Simulation summary

Task: estimate the PBEsol result for the (001) face of DyAlO3 in Pnma (5.2 Å thick).
Answer: surface energy γ 1.44 J m-2

Q: What does HSE12s give for the (110) face of CaMgY2 in P4/mmm (5.3 Å thick) (remark: doubtful: it includes the strain energy of another functional's geometry)?
A: The surface energy γ is 0.77 J m-2.

Q: What does BEEF-vdW give for the (001) face of ScCu2Si in Cmcm (12.6 Å thick) (remark: doubtful: it includes the strain energy of another functional's geometry)?
A: The surface energy γ is 1.63 J m-2.

Q: What does PET-MAD-S 1.6 (machine-learned potential) give for the (100) face of BaAuAgGe2 in I-4m2 (4.6 Å thick)?
A: The surface energy γ is 0.76 J m-2.

Task: estimate the CHGNet 0.3.0 (machine-learned potential) result for the (001) face of PdIn in P213 (7.8 Å thick).
Answer: surface energy γ 0.31 J m-2

Task: estimate the HSE06 result for the (100) surface of MoSn5 in I4/mcm (3.6 Å film) (remark: doubtful: it includes the strain energy of another functional's geometry).
Answer: surface energy γ 0.91 J m-2

Q: What does BEEF-vdW give for the (100) surface of Ba2Y2Bi2S in I4/mmm (12.9 Å film) (remark: doubtful: it includes the strain energy of another functional's geometry)?
A: The surface energy γ is 0.56 J m-2.

Q: What does r²SCAN give for the (001) surface of ScAg2Zn in Cmcm (9.2 Å film)?
A: The surface energy γ is 1.21 J m-2.

Q: What does LDA give for the (110) face of SrPbSe2 in P4/mmm (15.4 Å thick) (remark: doubtful: it includes the strain energy of another functional's geometry)?
A: The surface energy γ is 0.30 J m-2.

Q: What does PBEsol give for the (100) face of rutile IrO2 (4.5 Å thick)?
A: The surface energy γ is 2.10 J m-2.

Task: estimate the TM result for the (110) face of AcOH in F-43m (4.1 Å thick).
Answer: surface energy γ 0.78 J m-2

Task: estimate the PBEsol result for the (010) surface of HgGeSe in P21/m (9.9 Å film).
Answer: surface energy γ 0.32 J m-2

Q: What does MACE-MPA-0 (machine-learned potential) give for the (11-20) face of Na2LiCoH6 in P-3m1 (5.0 Å thick)?
A: The surface energy γ is 0.42 J m-2.

Task: estimate the PBEsol result for the (100) surface of Tl2ZnF4 in I4/mmm (8.2 Å film).
Answer: surface energy γ 0.23 J m-2

Q: What does PBEsol give for the (010) face of NbWMo4 in Cmm2 (8.9 Å thick)?
A: The surface energy γ is 3.09 J m-2.

Task: estimate the SevenNet-0 (machine-learned potential) result for the (110) face of Rb2NaRuF6 in Fm-3m (9.0 Å thick).
Answer: surface energy γ 0.37 J m-2